Computed values

monoclinic strontium tin silicide SrSnSi in No. 12 by r2SCAN (remark: metallic, and in good metals electrons carry most of the heat) → bulk modulus divided by modulus of rigidity 1.55, longitudinal sound velocity 4.30 km s⁻¹, speed of sound (transverse waves) 2.53 km s⁻¹, v_m 2.81 km s⁻¹, T_Debye 272 K, minimum phonon thermal conductivity 0.55 W/(m·K)
rhombohedral Pd-Pt-Al compound PdPt3Al4 in No. 146 by r2SCAN → R at λ = 450 nm 48 %, R at λ = 550 nm 47 %, R at λ = 633 nm 55 %, R at λ = 650 nm 56 %
orthorhombic europium(II) carbodiimide in No. 62 by r2SCAN → magnetic moment per atom 1.75 μB per atom
orthorhombic Sc-Hf-Cu-Al compound ScHfCu2Al4 in No. 38 by r2SCAN → formation energy -0.42 eV per atom
tetragonal Nb-Rh-Pd compound NbRhPd2 in No. 139 by r2SCAN → color coordinate L* 83, a* value 0.00, CIELAB b* -2, C* (CIELAB color) 2
hexagonal Sr-Rh-Al compound Sr2RhAl3 in No. 194 by r2SCAN → unscreened Drude plasma energy 3.52 eV, minimum unscreened plasma energy over polarizations 2.78 eV, lowest-energy plasmon 12.77 eV, solar absorptance α_s (opaque) 46 %, VLT (10 nm film) 25 %, spectral width of the indefinite-permittivity range 0.00 eV
triclinic C4H5IN4O2 in No. 2 by r2SCAN+rVV10 → shear modulus G 7.2 GPa, elastic modulus 18.7 GPa, lateral contraction ratio ν 0.29, crystallographic density D_x 2.43 g/cc, bulk modulus of elasticity 12.8 GPa, A_U 4.5
tetragonal sodium strontium uranium oxide Na2SrU2O7 in No. 139 by r2SCAN+U → CBM effective mass 5.60 m_e
orthorhombic calcium tantalum fluoride CaTa2F11 in No. 72 by r2SCAN → closest Ta–F contact distance 1.95 Å, closest Ca–F contact distance 2.33 Å
tetragonal ferrous aluminate in No. 141 by r2SCAN+U → bulk modulus divided by modulus of rigidity 2.39, longitudinal sound velocity 8.68 km s⁻¹, speed of sound (transverse waves) 4.50 km s⁻¹, v_m 5.03 km s⁻¹, T_Debye 703 K, minimum phonon thermal conductivity 2.2 W/(m·K) [measured: FeAl2O4 (spinel, Fd-3m): longitudinal speed of sound 8.677 km/s (298 K, Hill average from single-crystal constants, ultrasonic pulse), transverse speed of sound 4.42 km/s (polycrystal, Hill average from single-crystal data), Debye temperature 694.3 K (298 K, from elastic constants, ultrasonic pulse)]
Tl2NiCl5 in P4/mmm by r2SCAN+U+rVV10 → volume per atom 26.8 Å^3/atom
tetragonal Zn2GeS4 in No. 121 by r2SCAN → in-plane (ab) electron effective mass 0.39 m_e, electron effective mass along the c axis 0.53 m_e
tetragonal hafnium zirconium vanadium arsenide HfZrV2As2 in No. 107 by r2SCAN → closest V–As contact distance 2.60 Å, closest Hf–As contact distance 2.73 Å, closest Zr–As contact distance 2.73 Å
monoclinic manganese perrhenate in No. 12 by r2SCAN+U+rVV10 → number of 3d electrons per manganese atom in filled states 5.1, Mn 3d-band center vs. VBM (occupied states) -1.85 eV, number of 5d electrons per rhenium atom in filled states 3.9, Re 5d-band center vs. VBM (occupied states) -5.68 eV, number of 2p electrons per oxygen atom in filled states 4.7, O 2p-band center vs. VBM (occupied states) -3.53 eV
monoclinic Ag6TeS2 in No. 15 by r2SCAN → crystallographic density D_x 7.08 g/cc
tetragonal scandium zirconium bismuth antimonide Sc2Zr2BiSb in No. 107 by r2SCAN → interband ε_2 at 0.5 eV 66, interband ε_2 at 0.75 eV 39, interband ε_2 at 1 eV 19, interband ε_2 at 1.25 eV 17, interband ε_2 at 1.5 eV 16, interband ε_2 at 2 eV 13
monoclinic In(TeO3)F in No. 14 by r2SCAN+rVV10 → in-plane conduction-band effective mass 1.7 m_e, m_e* (DOS) 2.3 m_e, effective density of states in the conduction band at 300 K 8.5e+19 cm^-3, CB1–CB2 separation 0.26 eV, hole mass 4.7 m_e, effective hole mass in the layer plane 4.2 m_e
cubic dititanium carbide in No. 227 by r2SCAN → optical absorption per unit volume of a small spherical particle in water between 400 and 700 nm 19 μm²/μm³, optical absorption per unit volume of a small spherical particle in water between 700 and 1350 nm 5.3 μm²/μm³
rhombohedral Y8GeBi3Te4 in No. 166 by r2SCAN+rVV10 → EFG tensor eigenvalue V_zz for Ge 0.95 ×10²¹ V/m², quadrupole asymmetry parameter for germanium 0.00, modulus of the germanium nuclear quadrupole coupling e²Qq/h 4.50 MHz, Ge NQR frequency ν_NQR (highest line) 0.750 MHz, EFG tensor eigenvalue V_zz for Bi 3.79 ×10²¹ V/m², quadrupole asymmetry parameter for bismuth 0.02
monoclinic Sb2P5O16 in No. 7 by r2SCAN → E_VBM − E_VBM(opposite spin) 0.72 eV, absolute difference between majority- and minority-spin CBM energies 3.81 eV
tetragonal Au-Zn compound Au2Zn in No. 139 by r2SCAN → unscreened Drude plasma energy 8.71 eV, −ε_1/ε_2 at 633 nm 2.5, solar absorptance α_s (opaque) 16 %, VLT (10 nm film) 40 %, spectral width of the indefinite-permittivity range 0.00 eV, average interband dielectric loss factor ε″ over the 800–2500 nm band 28
tetragonal praseodymium gold silicide PrAu2Si2 in No. 139 by r2SCAN → bulk resistivity times mean free path along the axis where the product is largest 17.6 ×10⁻¹⁶ Ω m²
tetragonal Sr-Pd-Ag-Ga compound Sr2Pd3AgGa4 in No. 115 by r2SCAN → unscreened Drude plasma energy 4.97 eV, minimum unscreened plasma energy over polarizations 3.98 eV, lowest-energy plasmon 11.23 eV, −ε_1/ε_2 at 633 nm 1.3, solar absorptance α_s (opaque) 27 %, VLT (10 nm film) 38 %
tetragonal lithium plutonium fluoride LiPuF4 in No. 88 by r2SCAN+U → Pu-site μ_spin magnitude (incl. SOC) 4.30 μ_B